DFT results

Q: What does r2SCAN meta-GGA give for the (0 1 0) surface of orthorhombic Mo3GeSi5 in Imm2, orthorhombic (film thickness 14.4 Å)?
A: The E_vac − EF is 4.75 eV.

Task: estimate the r2SCAN meta-GGA result for Ru substituting for Ge in rutile GeO2 in P42/mnm (1 in 16) (remark: doubtful).
Answer: largest on-site spin moment 1.246 μ_B

Task: estimate the HSE06 hybrid DFT result for the (10-11) surface of Au4InGa2 in R-3m (7.3 Å film) (remark: doubtful: it includes the strain energy of another functional's geometry).
Answer: specific surface energy 0.52 J/m^2

Q: What does HSE06 hybrid DFT give for orthorhombic YbBr2 (ytterbium(II) bromide) in Pbca, orthorhombic (remark: doubtful)?
A: The calculated min. direct gap is 3.152 eV.

Q: What does HSE06 hybrid DFT give for the Cd_Ag defect in tetragonal Al4Ga3AgSr2 in P-4m2, tetragonal (1 out of 4)?
A: The substitutional energy is 0.15 eV.

Q: What does r2SCAN meta-GGA give for tetragonal Zn2ZrSb in I-4m2, tetragonal?
A: The density of states within about 0.2 eV of the Fermi energy is 0.358 states/eV per atom and the average Fermi velocity is 5.331 10⁵ m/s.

Task: estimate the r²SCAN+rVV10 result for the (1 0 0) surface of monoclinic Cu3Ni2Y2 in C2/m, monoclinic (film thickness 4.4 Å).
Answer: density of states within about 0.2 eV of the Fermi energy 0.432 states/eV per atom

Task: estimate the GGA-PBEsol result for Bi substituting for As (site 3 of 6) in InGa7P2As6 in Cm (1 in 12).
Answer: substitutional energy 1.12 eV

Task: estimate the r2SCAN meta-GGA result for ilmenite-type nickel(II) titanate (remark: not the ground state).
Answer: largest on-site spin moment 1.656 μ_B
In experiments on NiTiO3 (R-3), the ordered moment is 2.2 μB (trigonal, for Ni, 4.2 K).

Task: estimate the r2SCAN meta-GGA result for the V_Ni⁰ defect (next to 2 Fe and 10 Ni) in tetragonal Ni7Fe in I4/mmm, tetragonal (32-site supercell, μ_Fe at the Fe-rich limit).
Answer: ΔEf 1.63 eV

Q: What does r2SCAN meta-GGA give for the Na_Zn defect in wurtzite zinc telluride in P6_3mc, hexagonal (1 out of 18)?
A: The unit cell dimension a is 4.332 angstrom, the lattice constant c is 7.147 angstrom, the average distance from the dopant site to its 4 nearest neighbors is 2.884 angstrom and the ΔV_atom/V_atom is 1.564 %.

Task: estimate the GGA-PBEsol result for the Sn_In defect in orthorhombic InZn2Mg5 in Fmmm, orthorhombic (1 out of 4).
Answer: density of states within about 0.4 eV of the Fermi energy 0.386 states/eV per atom

Q: What does r2SCAN meta-GGA give for rhombohedral Ag3PO3 in R3c, rhombohedral?
A: The electron effective mass m* is 0.47 m_0.

Task: estimate the r2SCAN meta-GGA result for the (1 1 0) surface of orthorhombic GaInAuCa in Cmc2_1, orthorhombic (film thickness 12.5 Å).
Answer: E_vac − EF 2.97 eV

Task: estimate the MACE-MPA-0 (machine-learned potential) result for ScCuSeS in Cm.
Answer: E_f -1.20 eV atom⁻¹

Task: estimate the HISS result for the (1 0 0) surface of tetragonal Sn5AgSb4 in I4/mmm, tetragonal (film thickness 9.0 Å).
Answer: density of states within about 0.2 eV of the Fermi energy 0.444 states/eV per atom

Q: What does HISS give for the (0 1 0) surface of monoclinic Pb5SSe3Te in Cm, monoclinic (film thickness 6.5 Å)?
A: The calculated min. direct gap is 1.486 eV.

Q: What does GGA-PBEsol give for rhombohedral CrGaInScO6 in R3, rhombohedral?
A: The volume per atom is 10.8 Å³/atom.

Q: What does GGA-PBEsol give for β-strontium orthosilicate in P2_1/c, monoclinic?
A: The E_f is -3.11 eV atom⁻¹.
In experiments on it, the formation enthalpy is -2329 kJ/mol, or -3.448 eV/atom (monoclinic).

Task: estimate the HSE06@PBE result for the (1 0 0) surface of orthorhombic Ga5NP4 in Imm2, orthorhombic (film thickness 7.4 Å).
Answer: VBM depth below vacuum 6.06 eV

Q: What does mBEEF give for the (1 0 0) surface of orthorhombic AlGaNAs in Pmn2_1, orthorhombic (film thickness 3.5 Å) (remark: doubtful: it includes the strain energy of another functional's geometry)?
A: The specific surface energy is 0.51 J/m^2.

Task: estimate the r²SCAN+D3(BJ) result for a 2D slab of monoclinic TiZr2HfTe8 in P2/m, monoclinic (1-layer).
Answer: E_f -0.87 eV atom⁻¹

Q: What does HSE06 hybrid DFT give for monoclinic ZnSb2 in P2_1/c, monoclinic?
A: The calculated min. direct gap is 0.879 eV.

Task: estimate the GGA-PBEsol result for rhombohedral Ga6Cu8Ni in R-3, rhombohedral.
Answer: B0 116 GPa

Task: estimate the r2SCAN meta-GGA result for a neutral H interstitial in r-BN in R3m (64-atom cell, B-rich) (remark: doubtful: it includes the strain energy of another functional's geometry).
Answer: ΔEf 3.50 eV

Task: estimate the HSE06 hybrid DFT result for the V_I⁰ defect in tetragonal Cd4AsSe2I in I-42m, tetragonal (32-atom supercell).
Answer: calculated widest DOS gap near the Fermi level EF 0.897 eV and calculated energy of the lowest unoccupied state relative to the highest occupied state 0.000 eV

Task: estimate the PBEsol+D3 result for the S_i⁰ defect in triclinic SnAg2SrS3Se in P1, triclinic (32-atom supercell, referenced to the pure elements) (remark: doubtful: it includes the strain energy of another functional's geometry).
Answer: ΔEf 0.40 eV

Q: What does HSE06 hybrid DFT give for Y8Zn2In in C2/m (remark: doubtful: it includes the strain energy of another functional's geometry)?
A: The E_f is -0.26 eV atom⁻¹.

Q: What does rVV10 give for a sheet of TaMo3Se8 in Pm (2 layers)?
A: The density of states within about 0.2 eV of the Fermi energy is 0.395 states/eV per atom.

Q: What does optB88-vdW give for the V_Te⁰ defect (next to 1 Hf and 2 Nb) in a sheet of NbHf2Te6 (27-atom supercell) (remark: doubtful: the result may have an error that comes from the set-up or the analysis)?
A: The E_vac − EF is 4.75 eV.

Task: estimate the GGA-PBEsol result for the V_Cu⁰ defect in monoclinic SnNiCuAg in P2_1/m, monoclinic (32-atom supercell, referenced to the pure elements).
Answer: ΔEf 0.09 eV

Q: What does r2SCAN meta-GGA give for orthorhombic MgCa2AsSb in Cmc2_1, orthorhombic?
A: The unit cell dimension a is 4.407 angstrom, the cell length b is 16.54 angstrom and the lattice constant c is 7.671 angstrom.